Simulation summary

r2SCAN+rVV10 on rescaled r2SCAN geometries gives O_{i} in VSi2 (No. 180) (H2O and H2 partial pressures of 1 bar each, compound formation neglected) (remark: not checked against measurements) a log10 of the equilibrium concentration of dissolved O in atoms per host atom at 100 °C of -34.7, a log10 of the equilibrium concentration of dissolved O in atoms per host atom at 400 °C of -20.1 and a log10 of the equilibrium concentration of dissolved O in atoms per host atom at 800 °C of -13.2.